Computed values

monoclinic ZrO2 in P21/c, interstitial F next to interstitial H, charge -1, spin 1/2, about C1 symmetry / HSE06 (remark: this charge is never the stable one) / total spin-up minus spin-down population of the F atoms: 0.00 electrons / total spin-up minus spin-down population of the H atoms: 0.01 electrons / total spin-up minus spin-down population of the O atoms: 0.28 electrons / total spin-up minus spin-down population of the Zr atoms: 0.70 electrons
α-quartz SiO2 in #154, fluorine–fluorine defect pair (F_i–F_i), charge -1, spin 1/2, about C1 symmetry / r2SCAN on HSE06 geometries (remark: this charge is never the stable one; HSE06, which gave the structure, may spread the hole too far) / total spin-up minus spin-down population of the F atoms: 0.02 electrons / total spin-up minus spin-down population of the O atoms: 0.99 electrons / total spin-up minus spin-down population of the Si atoms: -0.01 electrons